Simulation summary

substitutional Si on the C site near the SiO2/4H-SiC(11-20) interface, 6.8 Å into the 4H-SiC from interface 1, at a site bonded to 4 Si, Fermi level at the VBM of 4H-SiC, against Si and graphite by HISS (remark: one site in one model; not checked against measurements) => defect formation energy in charge state +2 3.97 eV, defect formation energy in charge state +1 3.85 eV, defect formation energy in charge state 0 4.27 eV
β-Ga2O3 (C2/m) with Se on 5.56% of the O sites (3.2×10²¹ cm⁻³), periodic array of neutral dopants, site beside 3 Ga (1 of them tetrahedral), at the undoped r2SCAN lattice, no spin-orbit coupling by LAK on r2SCAN geometries (remark: not checked against measurements) => number of free carriers each dopant contributes to the host bands 0.00
Ta3N5 (tantalum(V) nitride) [Cmcm], Fe at an interstitial site, under the most favourable growth conditions for the dopant, Δμ_Fe = 0 eV relative to the elemental phase by r2SCAN with HSE06 band edges (remark: a lower state may be missing; not checked against measurements) => midgap formation energy 0.07 eV
pristine GaP(110) surface, etch step (*P)2(*PH)GaCl → the surface without it + GaCl(g) (GaCl leaving; once the site has reacted with 1 HCl), 1.25 nm^2 surface supercell by r2SCAN+rVV10 (remark: not checked against measurements; it's only for a move to another site) => reaction energy excluding product desorption 2.01 eV
Me-amd* + O* → CH3NC(CH3)NCH2* + OH* on Co(0001), Me-amd: N,N'-dimethylacetamidinate by optB88-vdW//rev-vdW-DF2 (remark: not checked against measurements) => reaction energy at infinite separation of the adsorbed species 0.28 eV
beta-Ga2O3 [C2/m], Fe on Ga's site next to S on O's site, charge 0, spin 5/2, on the O site with 3 Ga at a mean 1.91 Å and the Ga site with 6 O at a mean 2.00 Å, about C1 symmetry, nucleus: Ga with 4 O at 1.83 to 1.86 Å, 3.35 Å from the atom with the most spin by HSE06 (remark: the isotropic part lacks core polarization) => smallest-magnitude principal value of the ⁶⁹Ga hyperfine tensor 4.60 MHz, intermediate-magnitude principal value of the ⁶⁹Ga hyperfine tensor 5.16 MHz, gallium-69 hyperfine parameter along the principal axis of strongest coupling 7.02 MHz
otherwise clean InAs(110) surface, reaction SH* → S* + H* (decomposition of an adsorbed fragment; the group's H moves to a surface As atom that is three or more bonds from its site, and its S atom bonds to a surface In atom that is two bonds from its site) at two bonded surface atoms (In-SH and As-H), periodic surface cell, 1.57 nm² by RPBE//r2SCAN+rVV10 (remark: not checked against measurements) => Δ_rE 0.94 eV, ΔE_r to the product at the lowest-energy site found 0.81 eV
amorphous In-Zn oxide (In:Zn = 2:1), Zn atom (neighbours O at 1.87, 1.95 and 2.16 Å; H at 1.60 Å; nearest metal Zn at 2.61 Å; 1.6 Å from the defect) at an O vacancy holding two H (charge 0; as two H on metals; the missing O was bonded to 1 In and 2 Zn; nearest metals Zn at 2.0 Å, In at 2.1 Å, Zn at 2.3 Å, In at 3.4 Å and In at 3.4 Å) by r2SCAN (remark: not checked against measurements; a learned potential made the glass; with the core hole its sign may differ) => initial-state contribution to the Zn 1s binding energy shift from the average over Zn atoms in the defect-free film 0.75 eV, Zn 1s BE shift (initial state only, same atom, defective minus pristine) 0.50 eV
(-111) surface of β-ZrF4, ligand transfer F* + Zn(C2H5)2 → C2H5* + ZnF(C2H5), which hands C2H5 to a top Zr atom (originally bonded to 6 F), 1.80 nm^2 surface supercell by ωB97M-V//r2SCAN+rVV10 (remark: not checked against measurements) => energy of adsorption before the reaction step (negative if bound) -0.62 eV, energy change from the separated reactants to the products as adsorbed, desorption not included -0.30 eV, energy of reaction from isolated reactants to desorbed products, with the surface in its most stable structure found 1.09 eV
H2O adsorbed on Ir(111) precovered with 2.9 PF3 per nm², 1.03 nm² cell by rev-vdW-DF2 => shortest O–Ir bond length between adsorbate and surface 2.30 Å, intramolecular O–H bond length of the adsorbed species 0.98 Å
an O vacancy with added H near the interface of SiO2 on GaN(1-100), 0.7 Å into the amorphous SiO2 from interface 1 by HSE06 (remark: one site in one model; the passivant doesn't stay bonded at the defect; not checked against measurements) => binding energy of H referenced to interstitial H (4.6 Å into the amorphous SiO2), Fermi energy at the VBM of GaN, positive = bound -0.26 eV
m-zirconium dioxide, substitutional Si impurity at the Zr site next to a substitutional Ca impurity at the Zr site, charge -2, C1 symmetry, local vibrational mode: the 3rd highest of 3 by r2SCAN (remark: may lie within the host's longitudinal optical band) => mode kinetic energy fraction on O at 1.67 Å from the defect's Si 0.29, fraction of the mode's kinetic energy localized on the defect's Si atom 0.28, mode kinetic energy fraction on O at 1.66 Å from the defect's Si 0.17, mode kinetic energy fraction on O at 1.69 Å from the defect's Si 0.03
AlH2(Me-amd) adsorbed on Al-terminated NiAl(100), Me-amd: N,N'-dimethylacetamidinate by RPBE//rev-vdW-DF2 (remark: the same calculation in rev-vdW-DF2 missed its lab check) => adsorption energy, with more negative values meaning stronger binding -2.00 eV, formation energy taking Al(s), CH4(g), NH3(g) and H2(g) as the reference states 2.98 eV
HfO2:Y (Pca2₁, 6.25% cation-site substitution, 1.56% of O sites vacant for charge balance), (111) film with ε_xx = ε_yy = 0% in the film plane, one Hf30Y2O63 SQS supercell, homogeneous reversal via space group Pbcm, O atoms traversing the cation planes by HSE06 on r2SCAN+rVV10 geometries (remark: not checked against measurements) => transition-state energy for polarization switching, relative to the initial polar state 191.4 meV per formula unit
a-In–Ga–Zn–O with cation ratio In:Ga:Zn = 1:1:2, O atom (bonded to 1 In, 1 Ga and 2 Zn; 2.84 Å from the defect) at interstitial H (charge -1; as H on metal; nearest metals Zn at 1.8 Å, Zn at 1.8 Å, Zn at 2.5 Å, Zn at 2.7 Å and In at 3.0 Å) by r2SCAN (remark: not checked against measurements; a learned potential made the glass; usually not the lowest form at this charge; without the cell's charged background, about 0.2 eV higher per unit of positive charge; with the core hole its sign may differ) => initial-state contribution to the O 1s binding energy shift from the average over O atoms in the defect-free film 0.09 eV, O 1s BE shift (initial state only, same atom, defective minus pristine) -0.09 eV
initially bare Pd(111), after adsorbing 15.3 Cl per nm², reaction Cl(g) → Cl(surface), 0.79 nm² cell by RPBE//r2SCAN+rVV10 (remark: r2SCAN+rVV10 missed its lab check; a rebuilt layer, which a real surface needn't reach; its electronic state is in doubt; r2SCAN+rVV10's magnetism here may be an artefact) => coverage-averaged reaction energy, 0 → this coverage -1.95 eV